At the SCAN level, In3GaSe2S2 (space group P3m1) (+4.5% biaxial strain in the (0001) plane) (remark: doubtful: it includes the strain energy of another functional's geometry) shows an energy difference ΔE with respect to the unstrained lattice of 30.49 meV per atom.
According to PET-MAD-S 1.6 (machine-learned potential), the tantalum niobium oxide TaNbO5 (space group P2/m) (-1.5% biaxial strain in the (001) plane) has an energy difference ΔE with respect to the unstrained lattice of 3.908 meV per atom and a mean in-plane stress σ∥ (positive = tensile) of -2.755 GPa.
According to PBE+D3(BJ), BaMg2Bi2 intermetallic (space group P-3m1) (+3% biaxial strain in the (0001) plane) has an energy difference ΔE with respect to the unstrained lattice of 12.48 meV per atom and a mean in-plane stress σ∥ (positive = tensile) of 1.921 GPa.
At the DFT (PBEsol) level, tetragonal perovskite potassium niobate (+2.4% uniaxial strain along [100]) shows an energy difference ΔE with respect to the unstrained lattice of 7.200 meV per atom and a uniaxial normal stress (compression negative) of 7.639 GPa.
According to PET-OMat-S (machine-learned potential), B1 sodium fluoride (+1.5% biaxial strain in the (111) plane, other dimensions held) has an energy difference ΔE with respect to the unstrained lattice of 1.903 meV per atom and a mean in-plane stress σ∥ (positive = tensile) of 1.514 GPa.
According to MACE-MPA-0 (machine-learned potential), the chromium iron oxide Cr3FeO6 (space group R3) (-3% biaxial strain in the (0001) plane) has an energy difference ΔE with respect to the unstrained lattice of 15.96 meV per atom and a mean in-plane stress σ∥ (positive = tensile) of -9.295 GPa.
According to MACE-MPA-0 (machine-learned potential), Mo4IrPt2Ag intermetallic (space group Pmm2) (+1.5% biaxial strain in the (001) plane) has an energy difference ΔE with respect to the unstrained lattice of 10.56 meV per atom and a mean in-plane stress σ∥ (positive = tensile) of 7.038 GPa.
At the PET-OMAD-S (machine-learned potential) level, AuCu3Sn4 intermetallic (space group P-6m2) (+1.8% shear strain between [1-100] and [0001]) shows an energy difference ΔE with respect to the unstrained lattice of 0.859 meV per atom and a stress in shear of 0.778 GPa.
At the PET-OMAD-S+D3(BJ) (machine-learned potential) level, Hf2ZrTiO8 (space group C2/m) (-2.25% biaxial strain in the (001) plane) shows an energy difference ΔE with respect to the unstrained lattice of 11.52 meV per atom and a mean in-plane stress σ∥ (positive = tensile) of -6.761 GPa.
According to rigid-ion Morse (force field), Sr2ZrSnO6 (space group I4/m) (-0.8% biaxial strain in the (100) plane) has an energy difference ΔE with respect to the unstrained lattice of 1.755 meV per atom and a mean in-plane stress σ∥ (positive = tensile) of -2.590 GPa.
According to MEAM (force field), w-aluminum nitride (+0.5% uniaxial strain along [0001]) has an energy difference ΔE with respect to the unstrained lattice of 0.194 meV per atom and a uniaxial normal stress (compression negative) of 1.211 GPa.
According to PET-OMAD-S+D3(BJ) (machine-learned potential), CuInW2O8 (space group P2) (+2% uniaxial strain along [001], other dimensions held) has an energy difference ΔE with respect to the unstrained lattice of 3.737 meV per atom and a uniaxial normal stress (compression negative) of 5.140 GPa.
At the PET-MAD-S 1.6 (machine-learned potential) level, HfNbCN (space group R3m) (+3% biaxial strain in the (0001) plane) shows an energy difference ΔE with respect to the unstrained lattice of 26.81 meV per atom and a mean in-plane stress σ∥ (positive = tensile) of 12.17 GPa.
According to MACE-MPA-0 (machine-learned potential), a free-standing 2D crystal of SnO (tin monoxide) (+1.6% biaxial strain in its plane) has an energy difference ΔE with respect to the unstrained lattice of 1.711 meV per atom and an average in-plane stress (tensile positive) of 0.466 N/m.
At the r2SCAN meta-GGA level, Ga3AsSb2 (space group I-4m2) (+1.2% uniaxial strain along [001]) shows an energy difference ΔE with respect to the unstrained lattice of 0.804 meV per atom and a uniaxial normal stress (compression negative) of 0.838 GPa.
At the PET-OMat-S (machine-learned potential) level, clinopyroxene CaFeSi2O6 (-0.75% uniaxial strain along [001]) shows an energy difference ΔE with respect to the unstrained lattice of 0.254 meV per atom and a uniaxial normal stress (compression negative) of -0.921 GPa.
According to DFT-LDA, α-GeTe (space group R3m) (+2% biaxial strain in the (0001) plane, other dimensions held) has an energy difference ΔE with respect to the unstrained lattice of 7.910 meV per atom and a mean in-plane stress σ∥ (positive = tensile) of 2.427 GPa.
According to MACE-MPA-0 (machine-learned potential), the tin germanide SnGe2 (space group C2/m) (+2% biaxial strain in the (001) plane) has an energy difference ΔE with respect to the unstrained lattice of 4.999 meV per atom and a mean in-plane stress σ∥ (positive = tensile) of 1.443 GPa.
At the PET-MAD-S 1.6 (machine-learned potential) level, YSc intermetallic (space group P-6m2) (+2.4% biaxial strain in the (0001) plane) shows an energy difference ΔE with respect to the unstrained lattice of 9.267 meV per atom and a mean in-plane stress σ∥ (positive = tensile) of 2.068 GPa.
According to rev-vdW-DF2, ZnPbO2 (space group P4mm) (+1.6% uniaxial strain along [110]) has an energy difference ΔE with respect to the unstrained lattice of 2.163 meV per atom and a uniaxial normal stress (compression negative) of 2.683 GPa.
At the SevenNet-0 (machine-learned potential) level, Al3BSb4 (space group P-43m) (-3% uniaxial strain along [001]) shows an energy difference ΔE with respect to the unstrained lattice of 1.946 meV per atom and a uniaxial normal stress (compression negative) of -0.764 GPa.
At the PBE+D3(BJ) level, the hafnium tin selenide HfSnSe4 (space group P-3m1) (+1.6% biaxial strain in the (0001) plane) shows an energy difference ΔE with respect to the unstrained lattice of 5.021 meV per atom and a mean in-plane stress σ∥ (positive = tensile) of 1.989 GPa.
At the MACE-MPA-0 (machine-learned potential) level, the copper indium telluride CuIn2Te4 (space group I-4) (-1% biaxial strain in the (100) plane) shows an energy difference ΔE with respect to the unstrained lattice of 0.502 meV per atom and a mean in-plane stress σ∥ (positive = tensile) of -0.239 GPa.
At the PET-OMAD-S (machine-learned potential) level, ordered Si0.5Ge0.25Sn0.25 (space group Pmm2) (+2% uniaxial strain along [001]) shows an energy difference ΔE with respect to the unstrained lattice of 1.782 meV per atom and a uniaxial normal stress (compression negative) of 1.266 GPa.
According to Tersoff (force field), GeSi2 (space group P-3m1) (-2.4% uniaxial strain along [1-100]) has an energy difference ΔE with respect to the unstrained lattice of 5.402 meV per atom and a uniaxial normal stress (compression negative) of -3.425 GPa.
According to non-SCC DFTB+LJ (tight binding), a free-standing 2D crystal of MoS2 (molybdenum disulfide) (+0.75% uniaxial strain along a shortest lattice vector) has an energy difference ΔE with respect to the unstrained lattice of 0.749 meV per atom and a uniaxial membrane stress (negative in compression) of 1.022 N/m.
At the DFT-LDA level, the scandium aluminum bismuth oxide Sc2AlBiO6 (space group R3) (+2% biaxial strain in the (0001) plane) shows an energy difference ΔE with respect to the unstrained lattice of 9.664 meV per atom and a mean in-plane stress σ∥ (positive = tensile) of 7.191 GPa.
According to DFT (PBEsol), the lanthanum yttrium tantalum oxide LaYTa2O8 (space group C2) (-2.4% biaxial strain in the (100) plane, other dimensions held) has an energy difference ΔE with respect to the unstrained lattice of 18.61 meV per atom and a mean in-plane stress σ∥ (positive = tensile) of -9.672 GPa.
At the rigid-ion Morse (force field) level, the magnesium zinc oxide MgZn2O3 (space group Cm) (+2% biaxial strain in the (001) plane, other dimensions held) shows an energy difference ΔE with respect to the unstrained lattice of 9.077 meV per atom and a mean in-plane stress σ∥ (positive = tensile) of 5.895 GPa.
According to MACE-MPA-0 (machine-learned potential), the beryllium zinc oxide Be3ZnO4 (space group Amm2) (+1.5% uniaxial strain along [010]) has an energy difference ΔE with respect to the unstrained lattice of 1.305 meV per atom and a uniaxial normal stress (compression negative) of 3.239 GPa.
At the MACE-MPA-0 (machine-learned potential) level, HfCo2 intermetallic (space group Fd-3m) (-1.5% biaxial strain in the (001) plane) shows an energy difference ΔE with respect to the unstrained lattice of 4.053 meV per atom and a mean in-plane stress σ∥ (positive = tensile) of -3.232 GPa.
At the DFT-LDA level, a free-standing 2D crystal of BiTeI (bismuth telluroiodide) (+1.5% biaxial strain in its plane) shows an energy difference ΔE with respect to the unstrained lattice of 2.966 meV per atom and an average in-plane stress (tensile positive) of 0.568 N/m.